K2Hg2Sb2Te5S in Pmn21 by r2SCANh → formation energy -0.5 eV/atom
Ba2AgInP2H2 in Pmna by r2SCAN → magnetic moment 0.0 μB/atom
MgTe in P63/mmc by r2SCAN+rVV10 → density 4.85 g/cm³, energy above competing phases 27 meV/atom, cohesive energy 3.16 eV/atom [measured: MgTe (hexagonal, P63mc): density 3.86 g/cm³; MgTe (phase not stated): cohesive energy 132 kcal/mol (four-coordinate structure)]
AlSi4C4N(150) slab in Cmc21 by r2SCAN → surface energy 2.5 J/m2
Zr5SnTe2 in I4/mcm by isotropic Eliashberg theory in r2SCAN → superconducting temperature by isotropic Eliashberg theory in r2SCAN 8.2 K
LiLa3Y3Al3Se14(10-10) slab in P3 by r2SCAN+rVV10 → surface energy 0.7 J/m2
Mg8Ti2CO9 in R-3m by r2SCAN → formation energy -2.8 eV/atom
Tl4Ge8S3 in P-3m1 by r2SCAN+rVV10 → formation energy -0.2 eV/atom
CaBe3TeO7 in P63mc by r2SCAN → formation energy -2.4 eV/atom
Mn2Ge in P63/mmc by r2SCAN → largest atomic moment 3.69 μB, magnetisation 0.00 T, size of the spin polarisation at Fermi level 0.00 %, lead of parallel spins over the best other order -58 meV per magnetic atom
PaCoPb in F-43m by r2SCAN → bulk modulus 127 GPa
MgSiF6 in P312, temperature: 300 by HSE06 → lattice thermal conductivity in its best direction at 300 K by the Boltzmann equation in HSE06 10.78 W/(m K), mean lattice thermal conductivity with one isotope of each element at 300 K by the Boltzmann equation in HSE06 8.95 W/(m K), share of the heat-carrying phonons' scattering that is by four-phonon collisions at 300 K by the Boltzmann equation in HSE06 9.1 %, free path beyond which half of the heat is carried at 300 K by the Boltzmann equation in HSE06 23.7 nm, lattice thermal conductivity along a at 300 K by the Boltzmann equation in HSE06 7.96 W/(m K), lattice thermal conductivity along b at 300 K by the Boltzmann equation in HSE06 7.96 W/(m K)
TiNbVO6 in Pc by r2SCAN (remark: without LO-TO splitting) → highest zone-center phonon 811 cm-1
MoO3 in P63/mcm by r2SCAN+U → density 3.94 g/cm³, energy above competing phases 20 meV/atom [measured: MoO3 (orthorhombic, Pnma): density 4.692 g/cm³]
Cs3SrSiS4I in C2/c by r2SCAN → lattice thermal conductivity in its best direction at 300 K by the Boltzmann equation in r2SCAN 0.24 W/(m K)
Y2VO4(PO4) in I-4m2 by r2SCAN → calculated band gap 3.4 eV
Tl2LuSc5Te10 in C2/m, temperature: 300 by r2SCAN → lattice thermal conductivity along c at 300 K by the Boltzmann equation in r2SCAN 0.34 W/(m K)
Bi2SnTe4 in R-3m, temperature: 600, bands: hse06, carriers: holes, doping: 19 by AMSET without the carriers' screening of phonons (r2SCAN's bands fitted to HSE06's, with spin-orbit coupling) → share of polar phonons in the pure crystal's scattering of holes at 600 K 88 %, rate at which polar phonons scatter holes in the pure crystal at 600 K 87.4 per ps, Seebeck coefficient with 10¹⁹ holes per cm³ at 600 K by AMSET 133 μV/K
Ba2PtIrO6 in C2/m by r2SCAN → calculated band gap 0.3 eV
Ti2Tc2C3 in C2/m by r2SCAN → magnetic moment 0.0 μB/atom
CdInGaSnP4 in P222, temperature: 300 by Boltzmann equation in PET-MAD, on a structure that the potential relaxed and DFT didn't → share of the lattice thermal conductivity that is tunnelling between modes at 300 K by the Boltzmann equation in a learned potential 0.17 %, share of the heat-carrying phonons' scattering that is by four-phonon collisions at 300 K by the Boltzmann equation in a learned potential 20.1 %, free path beyond which half of the heat is carried at 300 K by the Boltzmann equation in a learned potential 241.7 nm, lattice thermal conductivity along a at 300 K by the Boltzmann equation in a learned potential 23.97 W/(m K), lattice thermal conductivity along b at 300 K by the Boltzmann equation in a learned potential 24.11 W/(m K), lattice thermal conductivity along c at 300 K by the Boltzmann equation in a learned potential 24.55 W/(m K)
PtGeO4 in P2/m by r2SCAN → volume 10 Å³/atom
alpha-LiAlO2 in R-3m by G0W0@r2SCAN → calculated least direct gap by G0W0 with spin-orbit coupling 10.30 eV, calculated excess of the least direct gap over the band gap by G0W0 with spin-orbit coupling 0.12 eV
CdAs2 in I4122, temperature: 300, grain: 50 by Boltzmann equation in PET-MAD, on a structure that the potential relaxed and DFT didn't → share of the lattice thermal conductivity that is tunnelling between modes at 300 K by the Boltzmann equation in a learned potential 2.53 %, share of the heat-carrying phonons' scattering that is by four-phonon collisions at 300 K by the Boltzmann equation in a learned potential 10.2 %, free path beyond which half of the heat is carried at 300 K by the Boltzmann equation in a learned potential 46.6 nm, lattice thermal conductivity along a at 300 K by the Boltzmann equation in a learned potential 2.59 W/(m K), lattice thermal conductivity along b at 300 K by the Boltzmann equation in a learned potential 2.59 W/(m K), lattice thermal conductivity along c at 300 K by the Boltzmann equation in a learned potential 4.56 W/(m K)